Q: What does r²SCAN with HSE06's shift give for a-AsSe (atomic ratio As:Se = 45:55) (remark: a learned potential made the glass)?
A: The optical constant n at 1550 nm is 2.918.